Computed values

Task: estimate the PW91 result for ordered Cd₀.₂₅Zn₀.₇₅S (space group P3m1, trigonal).
Answer: harmonic mean of the directional hole effective masses 0.479 m_e

Q: What does PBEsol give for Li₅PO (space group F4̄3m, cubic)?
A: The harmonic mean of the directional hole effective masses is 0.332 m_e.

Task: estimate the PBEsol result for trigonal Sc₃LaB₄O₁₂ (ε_[11̄00] = -2%, uniaxial).
Answer: harmonic mean of the directional hole effective masses 1.692 m_e, E(ε) − E(0) 1.744 meV atom⁻¹ and σ_uniaxial (tensile > 0) -2.652 GPa

Task: estimate the PBEsol result for Ga₃Al₃Sb₃Bi₂As (space group Cm, monoclinic) (pressure: 4.5 GPa).
Answer: harmonic mean of the directional hole effective masses 0.090 m_e

Q: What does revTPSS give for ScLaSi₂O₇ (space group C2, monoclinic) (constrained to the LaLuSi₂O₇ lattice) (remark: doubtful)?
A: The harmonic mean of the directional hole effective masses is 2.110 m_e.

Q: What does PBE give for CaNbAsO6 (space group P312) (remark: doubtful)?
A: The harmonic mean of the directional hole effective masses is 4.775 m_e.

Q: What does PBEsol give for a sheet of In₈Te₄Se₃S (in-plane εxx = εyy = +3%)?
A: The harmonic mean of the directional hole effective masses is 1.955 m_e, the E(ε) − E(0) is 11.92 meV atom⁻¹ and the average in-plane stress σ2D (+ tensile, − compressive) is 1.635 N/m.

Task: estimate the r2SCAN+D3(BJ) result for ordered MoS₀.₅Se₁.₅ (space group Imm2, orthorhombic).
Answer: harmonic mean of the directional hole effective masses 0.862 m_e

Q: What does RPBE+D3 give for BeK₄PAs (space group R3m, rhombohedral) (+3.38% [11̄00]/[0001] shear strain) (remark: doubtful)?
A: The harmonic mean of the directional hole effective masses is 2.819 m_e.

Task: estimate the PBEsol result for SnGe₃Se₂Te₂ (space group Pm, monoclinic).
Answer: harmonic mean of the directional hole effective masses 0.302 m_e

Task: estimate the PBEsol result for cubic spinel zinc thioaluminate.
Answer: harmonic mean of the directional hole effective masses 0.599 m_e

Q: What does r2SCAN give for Cu₅Au₃O₄ (space group C2, monoclinic)?
A: The harmonic mean of the directional hole effective masses is 0.420 m_e.